- low-density amorphous InGaZnO4 (5.24 g/cm³), Ga atom (bonded to 4 O at 1.83 to 1.86 Å), no defects, quench #2: r²SCAN with semicore states (remark: such values missed their lab check; a learned potential made the glass) quadrupole coupling C_Q of ⁷¹Ga 13.8 MHz
- Ga2O3 in the amorphous state, Ga atom (neighbours O at 1.87, 1.91, 1.91 and 2.00 Å; H at 1.74 Å; nearest metal Ga at 2.86 Å; 1.74 Å from the defect) at an O vacancy holding one H (charge +1; as H on metal; the missing O was bonded to 3 Ga; nearest metals Ga at 1.8 Å, Ga at 1.9 Å, Ga at 2.4 Å, Ga at 3.3 Å and Ga at 3.6 Å): r²SCAN (remark: such values missed their lab check; a learned potential made the glass; the sign means little, as η is near 1) quadrupole coupling C_Q of ⁷¹Ga 16.6 MHz, field-gradient asymmetry η 0.92
- amorphous In-Ga-Zn oxide (In:Ga:Zn = 1:3:2), Ga atom (bonded to 4 O; 3.06 Å from the defect) at an O vacancy holding two H (charge +2; as one H on metal and a hydroxyl; the missing O was bonded to 2 In and 1 Ga; nearest metals Ga at 1.9 Å, In at 2.1 Å, In at 2.2 Å, Ga at 3.2 Å and Ga at 3.2 Å): HSE06 on r²SCAN geometries (remark: such values missed their lab check; a learned potential made the glass) quadrupole coupling C_Q of ⁷¹Ga 24.1 MHz
- amorphous In-Ga oxide (In:Ga = 1:2), Ga atom (bonded to 5 O at 1.84 to 2.13 Å), defect-free, quenched sample 1: r²SCAN (remark: such values missed their lab check; a learned potential made the glass) quadrupole coupling C_Q of ⁷¹Ga -16.4 MHz, field-gradient asymmetry η 0.44
- amorphous In-Ga-Zn-O (In:Ga:Zn = 2:1:1), Ga atom (bonded to 4 O at 1.82 to 1.96 Å), no defects, quench #7: r²SCAN with semicore states (remark: such values missed their lab check; a learned potential made the glass) quadrupole coupling C_Q of ⁷¹Ga 22.2 MHz